Calculated properties

With r2SCAN+rVV10, we obtain for an antipolar o-ZrO2 (010) film (Pbca, freestanding, 6 cation layers thick) (clean slab, indexed to a 10.1 × 5.3 × 5.1 Å bulk cell) (remark: not checked against measurements) a mean cation q_Bader (cation layer 1 from the surface, two-face average) of 2.59 e, a mean cation q_Bader (cation layer 2 from the surface, two-face average) of 2.67 e and a mean cation q_Bader (cation layer 3 from the surface, two-face average) of 2.68 e.

With r2SCAN+rVV10, we obtain for a t-Hf0.5Zr0.5O2 (001) slab in vacuum (P42/nmc, 6 cation layers) (indexed on a 3.6 × 3.6 × 5.2 Å cell, Hf and Zr in alternate planes, at +3% biaxial strain, bare, held to its symmetry) (remark: not checked against measurements; keeps its phase only while its symmetry is held) a mean cation q_Bader (cation layer 1 from the surface, two-face average) of 2.61 e, a mean cation q_Bader (cation layer 2 from the surface, two-face average) of 2.67 e and a mean cation q_Bader (cation layer 3 from the surface, two-face average) of 2.67 e.

Calculations on a free-standing (110) film of 6 cation layers cut from tetragonal (P42/nmc) HfO2 (indexed on a 3.6 × 3.6 × 5.2 Å cell, bare, held to its symmetry) with r2SCAN+rVV10 (remark: not checked against measurements; keeps its phase only while its symmetry is held) yield a mean cation q_Bader (cation layer 1 from the surface, two-face average) of 2.59 e, a mean cation q_Bader (cation layer 2 from the surface, two-face average) of 2.67 e and a mean cation q_Bader (cation layer 3 from the surface, two-face average) of 2.66 e.